Simulation summary

With r2SCAN, we obtain for Mo(W) Σ3 (112)/[1$\bar{1}$0] symmetric tilt grain boundary, bcc Mo host with W at the boundary (A = 0.73 nm² per solute) (remark: this method missed its lab check) a segregation energy from a substitutional site in bulk Mo (negative if bound) (most stable site) of 0.01 eV. With PBEsol, we obtain for interfacial P in the Mo(110)/Ti-TiN(111) coincidence interface (Ti-terminated TiN) (interfacial solute density of one atom per 0.98 nm², 14:13 surface cells in coincidence at 0.8°, TiN side strained by 0.2% and -2.7%) (remark: not checked against measurements; an idealized interface, with no sites tried inside the TiN) a segregation energy from a substitutional site in bulk Mo (negative if bound) (most stable site) of -0.78 eV. With RPBE, we obtain for W segregant at the O-terminated Mo(110)/SiO$_{2}$(0001) coincidence interface (SiO$_{2}$ as α-quartz) (interfacial solute density of one atom per 1.19 nm², 17:6 surface cells in coincidence at 4.7°, SiO$_{2}$ side strained by -0.9% and -4.3%) (remark: not checked against measurements; an idealized interface, with no sites tried inside the SiO2; the partner has distorted) a segregation energy from a substitutional site in bulk Mo (negative if bound) (most stable site) of -0.01 eV. With r2SCAN, we obtain for silicon at the coincidence-lattice interface of molybdenum (110) with the (0001) face of β-phase Si$_{3}$N$_{4}$ (interfacial solute density of one atom per 1.05 nm², 15:2 surface cells in coincidence at 19.5°, Si$_{3}$N$_{4}$ side strained by 3.6% and 1.5%) (remark: not checked against measurements; an idealized interface, with no sites tried inside the Si3N4) a segregation energy from a substitutional site in bulk Mo (negative if bound) (most stable site) of -0.67 eV.